Simulation summary

formula	case	method	remark	result
the gas-phase reaction As(NHMe)3 → As(NHMe)2 + NHMe	-	a collision-limit estimate on r²SCAN-D4//PBE0-D3(BJ)	not checked against measurements	log₁₀ of the upper-bound high-pressure-limit rate coefficient in s⁻¹ at 200 °C -7.5; log₁₀ of the upper-bound high-pressure-limit rate coefficient in s⁻¹ at 300 °C -2.7; log₁₀ of the upper-bound high-pressure-limit rate coefficient in s⁻¹ at 400 °C 0.6
gas-phase reaction ZnCl(NHiPr) → ZnCl + NHiPr	-	a collision-limit estimate on ωB97M(2)//PBE0-D3(BJ)	not checked against measurements	log₁₀ of the upper-bound high-pressure-limit rate coefficient in s⁻¹ at 200 °C -17.2; log₁₀ of the upper-bound high-pressure-limit rate coefficient in s⁻¹ at 300 °C -10.9; log₁₀ of the upper-bound high-pressure-limit rate coefficient in s⁻¹ at 400 °C -6.5
gas-phase reaction ZnMe(NEtMe) → ZnMe + NEtMe	-	a collision-limit estimate on r²SCAN-D4//PBE0-D3(BJ)	not checked against measurements	log₁₀ of the upper-bound high-pressure-limit rate coefficient in s⁻¹ at 200 °C -11.7; log₁₀ of the upper-bound high-pressure-limit rate coefficient in s⁻¹ at 300 °C -6.4; log₁₀ of the upper-bound high-pressure-limit rate coefficient in s⁻¹ at 400 °C -2.7
gas-phase reaction Ga(triaz) → Ga + triaz	triaz: 1,3-diisopropyltriazenido	a collision-limit estimate on r²SCAN-D4//PBE0-D3(BJ)	not checked against measurements	log₁₀ of the upper-bound high-pressure-limit rate coefficient in s⁻¹ at 200 °C -17.6; log₁₀ of the upper-bound high-pressure-limit rate coefficient in s⁻¹ at 300 °C -11.6; log₁₀ of the upper-bound high-pressure-limit rate coefficient in s⁻¹ at 400 °C -7.3
gas-phase reaction Te(CF3)2 → Te(CF3) + CF3	-	a collision-limit estimate on r²SCAN-D4//PBE0-D3(BJ)	not checked against measurements; spin-orbit coupling is treated only roughly	log₁₀ of the upper-bound high-pressure-limit rate coefficient in s⁻¹ at 200 °C -2.5; log₁₀ of the upper-bound high-pressure-limit rate coefficient in s⁻¹ at 300 °C 1.3; log₁₀ of the upper-bound high-pressure-limit rate coefficient in s⁻¹ at 400 °C 4.0
gas-phase reaction SeCl(NMe2) → SeCl + NMe2	-	a collision-limit estimate on r²SCAN-D4//PBE0-D3(BJ)	not checked against measurements	log₁₀ of the upper-bound high-pressure-limit rate coefficient in s⁻¹ at 200 °C -5.2; log₁₀ of the upper-bound high-pressure-limit rate coefficient in s⁻¹ at 300 °C -1.1; log₁₀ of the upper-bound high-pressure-limit rate coefficient in s⁻¹ at 400 °C 1.8
gas-phase reaction LaCp2(SH) → LaCp2 + SH	-	a collision-limit estimate on CCSD(T)//PBE0-D3(BJ)	not checked against measurements; a large T1 diagnostic	log₁₀ of the upper-bound high-pressure-limit rate coefficient in s⁻¹ at 200 °C -27.8; log₁₀ of the upper-bound high-pressure-limit rate coefficient in s⁻¹ at 300 °C -20.0; log₁₀ of the upper-bound high-pressure-limit rate coefficient in s⁻¹ at 400 °C -14.6
gas-phase reaction SnPhCl3 → SnCl3 + Ph	-	a collision-limit estimate on r²SCAN-D4//PBE0-D3(BJ)	not checked against measurements	log₁₀ of the upper-bound high-pressure-limit rate coefficient in s⁻¹ at 200 °C -12.4; log₁₀ of the upper-bound high-pressure-limit rate coefficient in s⁻¹ at 300 °C -6.8; log₁₀ of the upper-bound high-pressure-limit rate coefficient in s⁻¹ at 400 °C -3.0
gas-phase reaction ZnHF → ZnF + H	-	a collision-limit estimate on r²SCAN-D4//PBE0-D3(BJ)	not checked against measurements	log₁₀ of the upper-bound high-pressure-limit rate coefficient in s⁻¹ at 200 °C -20.4; log₁₀ of the upper-bound high-pressure-limit rate coefficient in s⁻¹ at 300 °C -14.0; log₁₀ of the upper-bound high-pressure-limit rate coefficient in s⁻¹ at 400 °C -9.4
gas-phase reaction GeCl3(NHEt) → GeCl3 + NHEt	-	a collision-limit estimate on CCSD(T)//PBE0-D3(BJ)	not checked against measurements	log₁₀ of the upper-bound high-pressure-limit rate coefficient in s⁻¹ at 200 °C -18.0; log₁₀ of the upper-bound high-pressure-limit rate coefficient in s⁻¹ at 300 °C -11.4; log₁₀ of the upper-bound high-pressure-limit rate coefficient in s⁻¹ at 400 °C -6.8
gas-phase reaction Fe(triaz)3 → Fe(triaz)2 + triaz	triaz: 1,3-diisopropyltriazenido	a collision-limit estimate on PBE0-D3(BJ)	not checked against measurements; the functionals disagree widely; a ground state's spin is unsure; at the collision or kT/h limit	log₁₀ of the upper-bound high-pressure-limit rate coefficient in s⁻¹ at 400 °C 13.1
the gas-phase reaction ReBr4 → ReBr3 + Br	-	a collision-limit estimate on r²SCAN-D4//PBE0-D3(BJ)	not checked against measurements; a ground state's spin is unsure	log₁₀ of the upper-bound high-pressure-limit rate coefficient in s⁻¹ at 200 °C -13.3; log₁₀ of the upper-bound high-pressure-limit rate coefficient in s⁻¹ at 300 °C -8.0; log₁₀ of the upper-bound high-pressure-limit rate coefficient in s⁻¹ at 400 °C -4.3
gas-phase reaction GaBr3 → GaBr2 + Br	-	a collision-limit estimate on ωB97M-V//PBE0-D3(BJ)	not checked against measurements	log₁₀ of the upper-bound high-pressure-limit rate coefficient in s⁻¹ at 200 °C -18.9; log₁₀ of the upper-bound high-pressure-limit rate coefficient in s⁻¹ at 300 °C -12.6; log₁₀ of the upper-bound high-pressure-limit rate coefficient in s⁻¹ at 400 °C -8.1
gas-phase reaction [Cu(OiPr)]2 → 2 Cu(OiPr)	-	a collision-limit estimate on ωB97M(2)//PBE0-D3(BJ)	not checked against measurements	log₁₀ of the upper-bound high-pressure-limit rate coefficient in s⁻¹ at 200 °C -7.8; log₁₀ of the upper-bound high-pressure-limit rate coefficient in s⁻¹ at 300 °C -3.1; log₁₀ of the upper-bound high-pressure-limit rate coefficient in s⁻¹ at 400 °C 0.2
gas-phase reaction GeH2 → GeH + H	-	a collision-limit estimate on CCSD(T)//PBE0-D3(BJ)	not checked against measurements	log₁₀ of the upper-bound high-pressure-limit rate coefficient in s⁻¹ at 200 °C -15.9; log₁₀ of the upper-bound high-pressure-limit rate coefficient in s⁻¹ at 300 °C -10.3; log₁₀ of the upper-bound high-pressure-limit rate coefficient in s⁻¹ at 400 °C -6.4
the gas-phase reaction RuF6 → RuF5 + F	-	a collision-limit estimate on ωB97M(2)//PBE0-D3(BJ)	not checked against measurements	log₁₀ of the upper-bound high-pressure-limit rate coefficient in s⁻¹ at 200 °C -3.3; log₁₀ of the upper-bound high-pressure-limit rate coefficient in s⁻¹ at 300 °C 0.3; log₁₀ of the upper-bound high-pressure-limit rate coefficient in s⁻¹ at 400 °C 2.8